{"formula": "orthorhombic KFr3Br4", "sg": "No. 65", "case": "+3% uniaxial deformation along [010], cell otherwise fixed", "xc": "r2SCAN", "remark": "doubtful", "hole eff. mass (directional harmonic avg.) [m_0]": 1.448}
{"formula": "C2H3As", "sg": "Cmc21", "xc": "vdW-DF-cx", "hole eff. mass (directional harmonic avg.) [m_0]": 1.619}
{"formula": "monoclinic AlRbI4O12", "sg": "No. 5", "xc": "r2SCAN", "remark": "doubtful", "hole eff. mass (directional harmonic avg.) [m_0]": 2.722}
{"formula": "tetragonal TlNaKPO4", "sg": "No. 82", "xc": "LDA", "remark": "doubtful", "hole eff. mass (directional harmonic avg.) [m_0]": 1.437}
{"formula": "monoclinic C12H9NOS2", "sg": "No. 14", "case": "at a pressure of 2 GPa", "xc": "rVV10", "remark": "doubtful: the cell isn't fully relaxed", "hole eff. mass (directional harmonic avg.) [m_0]": 1.480}
{"formula": "MgPb3Hg2Te6", "sg": "C2", "xc": "PBEsol", "remark": "doubtful", "hole eff. mass (directional harmonic avg.) [m_0]": 0.635}
{"formula": "ilmenite-type TiZnO3", "case": "under biaxial strain of +3% in the (0001) plane, other dimensions fixed", "xc": "HSE06", "remark": "doubtful", "hole eff. mass (directional harmonic avg.) [m_0]": 1.546}
{"formula": "antifluorite Mg2C", "case": "under biaxial strain of -2.25% in the (001) plane, other dimensions fixed", "xc": "TASK", "hole eff. mass (directional harmonic avg.) [m_0]": 0.709}
{"formula": "orthorhombic tridymite (SiO2)", "sg": "No. 20", "case": "uniaxial strain ε = -1% along [100]", "xc": "r2SCAN", "remark": "doubtful", "hole eff. mass (directional harmonic avg.) [m_0]": 2.495}
{"formula": "monoclinic Si2H2Cl4", "sg": "No. 14", "case": "+1.5% uniaxial deformation along [001], cell otherwise fixed", "xc": "HSE06", "remark": "doubtful", "hole eff. mass (directional harmonic avg.) [m_0]": 7.207}
{"formula": "orthorhombic Al2InAs3", "sg": "No. 44", "case": "uniaxial strain ε = -1% along [001]", "xc": "LDA", "hole eff. mass (directional harmonic avg.) [m_0]": 0.191, "strain energy per atom [meV atom⁻¹]": 0.494, "stress along the uniaxial loading direction (positive for tension) [GPa]": -0.655}
{"formula": "MgZnTe2", "sg": "Pm", "xc": "PBEsol", "hole eff. mass (directional harmonic avg.) [m_0]": 0.333}